Compound  Space group  expt.  Method  Remark  Result
Eu3ReO6  P21/c  -  r2SCAN meta-GGA  -  magnetic moment 2.20 μB/atom
orthorhombic Co1 Pd3  Imm2, No. 44  Co1 Pd3 (phase not stated): saturation moment per atom 0.85 μB (extrapolated to 0 K and infinite field, magnetic induction)  r2SCAN meta-GGA  -  magnetic moment 0.76 μB/atom
monoclinic N3 Tb1 W1  P21/m, No. 11  -  r²SCAN shifted to the HSE06 gap  4f levels left out  onset of direct absorption at 1 per μm 2.90 eV; calculated onset above band gap 0.13 eV; onset of direct absorption at 10 per μm 3.24 eV; direct absorption at 589 nm 0.00 per μm; efficiency of an ideal solar cell 0.5 μm thick by direct absorption 5.4 %
monoclinic F4 K2 Li1  C2/m, No. 12  -  r2SCAN meta-GGA  -  volume 14.4 Å³/atom
orthorhombic Ag1 Ca1 Si2  Cmcm, No. 63  -  r2SCAN meta-GGA  -  permittivity at 633 nm (ε1) 1.9; permittivity at 633 nm (ε2) 13
hexagonal C2 Hf4 Sb1 Te1  P-6m2, No. 187  -  r2SCAN meta-GGA  -  colour CIELAB (L*) 75; colour CIELAB (a*) 4; colour CIELAB (b*) 11; colour CIELAB (C*) 12
C12H17ClFNO  P21  -  r²SCAN+rVV10  -  calculated least direct gap 4.37 eV
orthorhombic Cs1 F6 Sr1 Ti1  Imma, No. 74  -  HSE06 hybrid DFT  -  calculated band gap 3.24 eV